DFT results

When scission of surface-bound Si(CH3)2(OH) into surface-bound Si(CH3)2 and OH on Mo(110) is calculated with optB88-vdW//rev-vdW-DF2 (remark: not checked against measurements), the reaction energy E_rxn, non-interacting separate adsorbates is -0.15 eV. When the reaction Ru(Cp)* → Ru(cyclo[CCHCHCHCH])* + H* on Ru(10-15) is calculated with rev-vdW-DF2 (remark: this method puts whole depositions too far uphill), the reaction energy E_rxn, non-interacting separate adsorbates is 0.06 eV. We ran r²SCAN+rVV10//rev-vdW-DF2 on the reaction CH3C(CH2)(CH3)NH2* → CH3C(CH2)CH3* + NH2* on N/Ti-terminated TiN(100) (remark: not checked against measurements) and found that its reaction energy E_rxn, non-interacting separate adsorbates is 0.15 eV. We ran optB88-vdW//r²SCAN+rVV10 on the reaction aniline → NHPh* + H* (by N-H scission, opening one of the surface's Si-N bonds) on β-Si3N4(0001) with 6.0 Cl and 6.0 NH per nm² (1.50 nm² cell) (remark: not checked against measurements) and found that its reaction energy from the separated reactants to the adsorbed products is 0.84 eV. We ran rev-vdW-DF2//r²SCAN+rVV10 on the reaction Si-H* + Si2H6 → Si-SiH2(SiH3)* + H2 on hydrogen-terminated silicon (110) surface with one H atom on each topmost Si (1.25 nm² cell) (remark: not checked against measurements) and found that its reaction energy from the separated reactants to the adsorbed products is -0.27 eV, its ΔE, separated reactants → separated products is -0.22 eV and its product desorption energy is 0.05 eV. We ran r²SCAN+rVV10//rev-vdW-DF2 on the reaction CH3NH* → CH2NH* + H* on W(110) (remark: not checked against measurements) and found that its reaction energy E_rxn, non-interacting separate adsorbates is -0.93 eV. When Ir(cyclo-CCHCHCHCH)* → Ir* + cyclo-CCHCHCHCH* on Ir(211) is calculated with r²SCAN+rVV10//rev-vdW-DF2 (remark: this method puts whole depositions too far uphill), the reaction energy E_rxn, non-interacting separate adsorbates is 0.16 eV. When the reaction OH* + BuPO3H2 → O2P(OH)Bu* + H2O (BuPO3H2 = butylphosphonic acid) on amorphous SiO2 film surface with an areal OH density of 4.1/nm² (1.45 nm² cell) is calculated with optB88-vdW//r²SCAN+rVV10 (remark: not checked against measurements; one patch of a glass that a learned potential made; the slab has a lower form), the reaction energy from the separated reactants to the adsorbed products is -1.37 eV, the ΔE, separated reactants → separated products is -0.96 eV and the product desorption energy is 0.41 eV. We ran ωB97M-V//r²SCAN+rVV10 on the reaction [C2H5S]* + HfCp(NMe2)3 → NMe2* + [C2H5S]Hf(C5H5)(NMe2)2 (HfCp(NMe2)3 = (cyclopentadienyl)tris(dimethylamido)hafnium) at a full inhibitor layer of ethanethiol (bound by EtSH + OH* → C2H5S* + H2O; 3.3 per nm²) on amorphous HfO2 film surface with an areal OH density of 6.7/nm² (1.19 nm² cell) (remark: not checked against measurements; one patch of a glass that a learned potential made; the separated products may be too high) and found that its ΔE, separated reactants → separated products is 0.03 eV. We ran optB88-vdW//rev-vdW-DF2 on the reaction Co(iPr-amd)* + H* → Co* + HiPr-amd* on Co(0001) (HiPr-amd: N,N'-diisopropylacetamidine, iPr-amd: N,N'-diisopropylacetamidinate) (remark: this method puts whole depositions too far uphill) and found that its reaction energy E_rxn, non-interacting separate adsorbates is 0.50 eV. When the elementary step Al(CH3)F* + * → Al(CH3)* + F* on Rh(111) is calculated with r²SCAN+rVV10//rev-vdW-DF2 (remark: this method puts whole depositions too far uphill; the slab's lower magnetic state isn't used), the reaction energy E_rxn, non-interacting separate adsorbates is 1.36 eV. When the reaction SiCl2(g) → SiCl2* (addition to dangling bonds; the Si atom bridges the two sites) at an atom of a step's edge and a top atom bonded to it (bare Si and bare C) on otherwise H-terminated 4H-SiC(000-1) with bilayer steps (2.62 nm² cell) is calculated with HSE06-D3(BJ)//r²SCAN+rVV10 (remark: not checked against measurements), the E(product) − E(separated reactants) is -2.73 eV. We ran r²SCAN on r²SCAN+rVV10 geometries on the reaction Ta-O + NH3 → Ta-NH2 + H-O of one molecule with one Ta-O bond in Ta2O5 in the amorphous state (lowest found in a search over such bonds) (remark: the same calculation in r2SCAN+rVV10 missed its lab check on reaction energies; a learned potential made the glass; the search is unsure in glasses with a metal; the attacked bond doesn't fully break) and found that its reaction energy relative to the gas-phase molecule and the pristine glass (negative = exothermic) is -0.34 eV. We ran optB88-vdW//rev-vdW-DF2 on CH2OH* → CH2* + OH* on the Sc/Si-terminated ScSi(010) surface (lattice parameters c < a < b) (remark: not checked against measurements; the program warned about an electronic state) and found that its reaction energy E_rxn, non-interacting separate adsorbates is -1.27 eV. We ran rev-vdW-DF2//r²SCAN+rVV10 on the etch step CF4(g) → CF3 (on 1 Ir and 1 O) + F (on 1 Ir) (CF4 breaking its C-F bond) on clean IrO2(110) surface (1.20 nm² cell) (remark: not checked against measurements; its electronic state is in doubt) and found that its energy of the product relative to the separated reactants is -1.85 eV. When the reaction CCC* → C2* + C* on Si-terminated Mo3Si(110) is calculated with rev-vdW-DF2 (remark: not checked against measurements), the reaction energy E_rxn, non-interacting separate adsorbates is 0.30 eV. When *SiBrCH3 → *CH3 + *SiBr on the Si-terminated (111) facet of C54-TiSi2 is calculated with optB88-vdW//rev-vdW-DF2 (remark: not checked against measurements), the reaction energy E_rxn, non-interacting separate adsorbates is 0.51 eV. We ran rev-vdW-DF2 on the surface reaction CH2C(C)NCHC(ads) + O(ads) → CHC(C)NCHC(ads) + OH(ads) on Ni(111) (remark: not checked against measurements) and found that its reaction energy E_rxn, non-interacting separate adsorbates is 0.31 eV. When the reaction cyclo[CH2CH2CH2CHCHCH]* → chd* + H* on Si-terminated TiSi(210) (axes b < c < a) (chd: 1,3-cyclohexadiene) is calculated with rev-vdW-DF2 (remark: not checked against measurements), the reaction energy E_rxn, non-interacting separate adsorbates is 0.23 eV. When the surface step IrHF5* + H* → IrF5* + H2* on the Al/Ir-terminated (110) face of IrAl is calculated with optB88-vdW//rev-vdW-DF2 (remark: this method puts whole depositions too far uphill), the reaction energy E_rxn, non-interacting separate adsorbates is 0.15 eV. We ran RPBE//rev-vdW-DF2 on the reaction AlCpI2* → AlI2* + (Cp)* on Al/Ni-terminated NiAl(110) (remark: this method puts whole depositions too far uphill) and found that its reaction energy E_rxn, non-interacting separate adsorbates is 0.13 eV. When the elementary step CH3CHCH3* → CH3CCH3* + H* at the Co/Si-terminated (100) surface of CoSi is calculated with optB88-vdW//rev-vdW-DF2 (remark: not checked against measurements), the reaction energy E_rxn, non-interacting separate adsorbates is 0.37 eV. We ran optB88-vdW//r²SCAN+rVV10 on the reaction HfCp(NMe2)3 → Hf(C5H5)(NMe2)2* + NMe2* (HfCp(NMe2)3 = (cyclopentadienyl)tris(dimethylamido)hafnium) at a full inhibitor layer of methanethiol (bound by MeSH → CH3S* + ½ H2; 6.1 per nm²), less one molecule per cell, on clean (111) surface of copper (1.48 nm² cell) (remark: not checked against measurements; the inhibitors move aside, over an unknown barrier) and found that its reaction energy from the separated reactants to the adsorbed products is -0.01 eV. We ran optB88-vdW//rev-vdW-DF2 on the reaction SiI2OC(CH3)(CHC(CH3)(O))* → SiIOC(CH3)(CHC(CH3)(O))* + I* on Ru/Si-terminated CsCl-type RuSi(110) (remark: not checked against measurements) and found that its reaction energy E_rxn, non-interacting separate adsorbates is -0.07 eV.